DFT results

Calculations on Co4NiAl5 [P4/mmm] with PET-OMat-S (machine-learned potential) yield a shear modulus (VRH average) of 83.34 GPa, an E_VRH of 215.0 GPa, a single-crystal elastic constant C11 of 238.5 GPa, a single-crystal elastic constant C12 of 127.0 GPa, a single-crystal elastic constant C13 of 149.5 GPa and a single-crystal elastic constant C33 of 208.2 GPa.
With SevenNet-l3i5 (machine-learned potential), we obtain for rutile NbO2 a shear modulus (VRH average) of 77.88 GPa, an E_VRH of 210.6 GPa, a total-energy difference E − E_I41/a of 27.86 meV/atom, a ν (Hill average) of 0.352, a longitudinal acoustic velocity (polycrystalline average) of 7.765 km s⁻¹ and a v_t (polycrystal) of 3.712 km s⁻¹. As measured, NbO2 (tetragonal, I41/a) has a shear modulus of 97.19 GPa (296 K, Hill average from single-crystal constants, ultrasonic pulse), a Poisson's ratio of 0.318 (298 K, Hill average from single-crystal constants, ultrasonic pulse), a longitudinal speed of sound of 7.877 km/s (298 K, Hill average from single-crystal constants, ultrasonic pulse) and a transverse speed of sound of 4.069 km/s (298 K, Hill average from single-crystal constants, ultrasonic pulse).
With GFN1-xTB (tight binding), we obtain for trigonal B4P2AsSb [P3m1, no. 156] a shear modulus (VRH average) of 117.3 GPa, an E_VRH of 279.7 GPa, a single-crystal elastic constant C11 of 328.0 GPa, a single-crystal elastic constant C12 of 73.05 GPa, a single-crystal elastic constant C13 of 45.34 GPa and a single-crystal elastic constant C33 of 379.4 GPa.
Calculations on monoclinic Nb2GeO6 [C2/c, no. 15] with MACE-MPA-0 (machine-learned potential) yield a shear modulus (VRH average) of 47.23 GPa, an E_VRH of 121.2 GPa, a ν (Hill average) of 0.283, a longitudinal acoustic velocity (polycrystalline average) of 5.636 km s⁻¹, a v_t (polycrystal) of 3.102 km s⁻¹ and a Debye temperature Θ_D from the average sound velocity of 434.2 K.